{"formula": "monoclinic zirconium(IV) oxide", "sg": "P21/c", "case": "silicon replacing zirconium next to chlorine replacing oxygen, charge 0, spin 1/2, on the O site with 3 Zr at a mean 2.09 Å, about C1 symmetry, nucleus: Zr with 6 O at 2.11 to 2.30 Å and 1 Cl at 2.54 Å, with the most spin", "xc": "hybrid DFT (HSE06)", "remark": "hardly checked against measurements for such a metal; this charge is never the stable one; much of the isotropic part may be the PAW potential's error; the isotropic part is numerically unsure by about 3 MHz; the orbital term is left out, and may be large; the isotropic part lacks core polarization", "principal ⁹¹Zr hyperfine value (smallest in size) [MHz]": 29.8, "principal ⁹¹Zr hyperfine value (middle in size) [MHz]": 55.7, "principal ⁹¹Zr hyperfine value (largest in size) [MHz]": 69.8}